Computed values

Formula & Space group & Theory & Mean ε2 of the transitions between bands from 800 to 2500 nm & Mean absorption of a small sphere in water from 700 to 1350 nm [μm² per μm³] & Mean absorption of a small sphere in water from 400 to 700 nm [μm² per μm³] \\
\hline
TaVC2 & R-3m & r2SCAN & 46.9 & 5.4 & 14.9 \\
Heusler Pd$_{2}$ZrIn & - & r2SCAN & 31.3 & 8.9 & 15.4 \\
Mg$_{2}$RhAl & F$\bar{4}$3m & r2SCAN & 15.6 & 9.1 & 20.0 \\
YCI & C2/m & r2SCAN+rVV10 & 8.5 & 14.9 & 16.3 \\
YMg2Ni & Cmcm & r2SCAN & 40.2 & 5.5 & 18.5 \\
MgAg$_{6}$Sn & Fm$\bar{3}$m & r2SCAN & 47.4 & 1.5 & 18.1 \\
ordered Sr$_{0.5}$Ca$_{3.5}$Pd & Fm$\bar{3}$m & r2SCAN & 34.2 & 5.5 & 65.6 \\
PtGaAl & F-43m & r2SCAN & 20.8 & 1.5 & 40.3 \\
tin triphosphide (SnP$_{3}$) & R$\bar{3}$m & r2SCAN & 13.3 & 7.1 & 9.5 \\
BaNi2Ge & Cmcm & r2SCAN & 19.9 & 5.0 & 21.9 \\
IrPd$_{6}$Pt$_{9}$P$_{2}$ & Cm & r2SCAN & 75.6 & 3.0 & 14.4 \\
Na$_{7}$Pd$_{2}$As & C2/m & r2SCAN & 18.8 & 8.5 & 54.0 \\
rock-salt yttrium monoselenide & Fm$\bar{3}$m & r2SCAN & 2.0 & 4.0 & 56.2 \\
BaPd2Al2 & I4/mmm & r2SCAN & 26.2 & 4.7 & 40.4 \\
CaPdPtGe$_{2}$ & I$\bar{4}$m2 & r2SCAN & 28.3 & 6.3 & 28.8 \\
YZrSe$_{2}$ & R$\bar{3}$m & r2SCAN & 53.9 & 3.4 & 53.5 \\